Simulation summary

crystal & case & method & remark & calculated mean energy of the second-lowest minority-spin Mn d level in the gap (above the valence band edge) [eV] & calculated bottom of the second-lowest minority-spin Mn d level in the gap (above the valence band edge) [eV] & calculated top of the second-lowest minority-spin Mn d level in the gap (above the valence band edge) [eV] & filling of the second-lowest minority-spin Mn d level in the gap [%] & share on Mn of the second-lowest minority-spin Mn d level in the gap [%] \\
\hline
3C-SiC (F-43m) with Mn on 3.12% of the C sites (1.5×10²¹ cm⁻³) & periodic array of neutral dopants, at the undoped r2SCAN lattice, site symmetry m, no spin-orbit coupling & TASK on r2SCAN geometries & not checked against measurements; another form is close in energy, and other methods may prefer it & 1.67 & 1.30 & 1.98 & 100 & 64 \\